Computed values

Mn-doped polar orthorhombic ZrO$_{2}$ (Pca2₁) with Mn on 9.38% of cation sites and charge-compensating vacancies on 4.69% of O sites (stress-free, one quasi-random Zr29Mn3O61 cell, lowest unconstrained path found for polarization reversal in 32 formula units) was studied in LDA (remark: not checked against measurements; a more distorted form of the stress-free polar phase is lower; its saddle is one of uniform reversal), where its switching barrier equals 8.3 meV per formula unit.

Within PBEsol, polar o-HfO$_{2}$ co-doped on the cation sublattice with Al (12.5%) and Ta (12.5%) (stress-free, one quasi-random Hf24Al4Ta4O64 cell, uniform polarization reversal through the tetragonal structure) (remark: not checked against measurements; the tetragonal structure is no minimum here, so the path may pass by others) is found to have a switching barrier of 35.3 meV per formula unit, an energy of the reversed state relative to the start, with the dopants left in place of -8.9 meV per formula unit and a spontaneous polarization (half the charge switched along c) of 37.1 μC/cm².

Within HSE06 on r²SCAN+rVV10 geometries, Hf$_{0.5}$Zr$_{0.5}$O$_{2}$:Ti (Pca2₁, Ti on 6.25% of cation sites) ((001) film at -2% biaxial strain, one quasi-random Hf15Zr15Ti2O64 cell, lowest unconstrained path found for polarization reversal in 32 formula units) (remark: not checked against measurements; the path passes a structure below both polar states) is found to have a switching barrier of 32.9 meV per formula unit.

Al$_{0.75}$Sc$_{0.25}$N (wurtzite), Ge content 18.8% of cation sites, compensating cation vacancies 6.25% of cation sites (stress-free, one quasi-random Al24Sc12Ge9N48 cell, uniform polarization reversal through the layered hexagonal structure) was studied in PBEsol (remark: not checked against measurements), where its switching barrier equals 124.6 meV per formula unit, its energy of the reversed state relative to the start, with the dopants left in place equals 10.4 meV per formula unit and its spontaneous polarization (half the charge switched along c) equals 108.7 μC/cm².

Zn-doped polar orthorhombic ZrO$_{2}$ (Pca2₁) with Zn on 3.12% of cation sites and charge-compensating vacancies on 1.56% of O sites (stress-free, one quasi-random Zr31ZnO63 cell, uniform polarization reversal with oxygen crossing the cation planes, through Pbcm) was studied in LDA (remark: not checked against measurements), where its switching barrier equals 123.9 meV per formula unit, its energy of the reversed state relative to the start, with the dopants left in place equals 0.0 meV per formula unit and its spontaneous polarization (half the charge switched along c) equals 65.9 μC/cm².

Within LDA, polar o-Hf$_{0.5}$Zr$_{0.5}$O$_{2}$ co-doped on the cation sublattice with La (3.12%) and Ta (3.12%) (stress-free, one quasi-random Hf15Zr15LaTaO64 cell, lowest unconstrained path found for polarization reversal in 32 formula units) (remark: not checked against measurements) is found to have a switching barrier of 41.8 meV per formula unit.

Within r2SCAN, Sc-doped polar orthorhombic HfO$_{2}$ (Pca2₁) with Sc on 6.25% of cation sites and charge-compensating vacancies on 1.56% of O sites (stress-free, one quasi-random Hf30Sc2O63 cell, uniform polarization reversal with oxygen crossing the cation planes, through Pbcm) (remark: not checked against measurements) is found to have a switching barrier of 177.5 meV per formula unit, an energy of the reversed state relative to the start, with the dopants left in place of 1.8 meV per formula unit and a spontaneous polarization (half the charge switched along c) of 68.5 μC/cm².

the polar Pca2₁ phase of HfO$_{2}$ with 3.12 cat.% Nb and N on 1.56% of anion sites (stress-free, one quasi-random Hf31NbO63N cell, uniform polarization reversal with oxygen crossing the cation planes, through Pbcm) was studied in r²SCAN+rVV10 (remark: not checked against measurements), where its switching barrier equals 161.7 meV per formula unit, its energy of the reversed state relative to the start, with the dopants left in place equals 3.8 meV per formula unit and its spontaneous polarization (half the charge switched along c) equals 67.7 μC/cm².